1. BaMgH$_{4}$ (space group Cmcm, #63): hybrid DFT (HSE06) calculated band gap 3.28 eV